Q: What does r2SCAN meta-GGA give for an O atom (bonded to 1 In, 1 Ga and 2 Zn; 2.84 Å from the defect) at an O vacancy (charge +2; the missing O was bonded to 1 In, 1 Ga and 2 Zn; nearest metals Ga at 2.0 Å, Zn at 2.1 Å, Zn at 2.2 Å, In at 2.4 Å and Ga at 3.5 Å) in amorphous form of InGaZnO4 (remark: not checked against measurements; a learned potential made the glass; without the cell's charged background, about 0.2 eV higher per unit of positive charge; with the core hole its sign may differ)?
A: The O 1s binding energy shift in the initial-state approximation, relative to the O mean in the pristine film is 0.53 eV and the ΔEB(O 1s, initial state) with respect to the same site in the defect-free cell is 0.51 eV.

Q: What does harmonic transition-state theory on rev-vdW-DF2 give for Zn(C2H5)2* + IrCl(CO)3* → Zn(C2H5)2Cl* + Ir(CO)3* on Ir(111) (remark: this method missed its lab check on barriers; a reactant or product has no intact minimum; further bonds break past the saddle)?
A: The log10 of the forward rate constant in s⁻¹ at 200 °C, per site at unit coverages is 12.6, the log10 of the forward rate constant in s⁻¹ at 300 °C, per site at unit coverages is 12.6 and the log10 of the forward rate constant in s⁻¹ at 400 °C, per site at unit coverages is 12.6.